* FeCoPt5 [R3m]: PET-OMat-S (machine-learned potential) ΔHf -0.11 eV/atom
* Ag4AuSnSb2 [P-4m2]: r²SCAN ΔHf 0.10 eV/atom
* KCaSbCl6 [P312]: PBEsol ΔHf -1.70 eV/atom
* Li7Nb12S24 [P-1]: MACE-MPA-0 (machine-learned potential) ΔHf -1.23 eV/atom
* P2OS2 [C2/m]: LDA (remark: doubtful: it includes the strain energy of another functional's geometry) ΔHf -0.71 eV/atom
* Hf5Pt4Au [P4/mmm]: r2SCAN+rVV10 ΔHf -0.90 eV/atom
* orthorhombic antimony(III) selenide: vdW-DF3-opt2 ΔHf -0.25 eV/atom [measured: formation enthalpy = -128.7 kJ/mol (298.15 K)]
* Hf2Mn [C2/m]: PET-OMat-S (machine-learned potential) ΔHf -0.04 eV/atom
* Fe4IrPdSi2 [P-4m2]: PBEsol ΔHf -0.31 eV/atom
* TaIr2Al3 [P4/mmm]: MS0 (remark: doubtful: it includes the strain energy of another functional's geometry) ΔHf -0.76 eV/atom
* Hf4CdC2As [P-6m2]: LDA (remark: doubtful: it includes the strain energy of another functional's geometry) ΔHf -0.81 eV/atom
* CaAl2P2 [P63/mmc]: r²SCAN ΔHf -0.89 eV/atom
* MoSn2S5Se [Cm]: rev-vdW-DF2 ΔHf -0.49 eV/atom
* CaAg2GeS4 [I-42m]: vdW-DF3-opt1 (remark: doubtful: it includes the strain energy of another functional's geometry) ΔHf -0.78 eV/atom
* Ba2AgAu4Sb3 [P-4m2]: HSE06 (remark: doubtful: it includes the strain energy of another functional's geometry) ΔHf -0.64 eV/atom
* Ca2LaLuCu2Se6 [Pm]: HSE06 ΔHf -1.70 eV/atom
* AsS (arsenic(II) sulfide) [P63mc]: SCAN+rVV10 ΔHf 0.37 eV/atom [measured: AsS (α, realgar, P21/c): formation enthalpy = -31.8 kJ/mol (298.15 K)]
* Hf4InC3 [P63/mmc]: MACE-MPA-0 (machine-learned potential) ΔHf -0.90 eV/atom
* KPtAu3C6N6 [P312]: r²SCAN (remark: doubtful: a missing or small moment may come from starting with too little spin, or none) ΔHf 0.30 eV/atom
* Hf4TiW [Amm2]: PBEsol ΔHf 0.10 eV/atom
* TaO2 (tantalum(IV) oxide) [P21/c]: PBEsol ΔHf -2.68 eV/atom
* Sr4Ga3Ge [Pmm2]: r²SCAN ΔHf -0.56 eV/atom
* Pt7Ge3Si [P-6m2]: PBEsol ΔHf -0.33 eV/atom
* Co2NiGeSi2 [P4/mmm]: r²SCAN ΔHf -0.15 eV/atom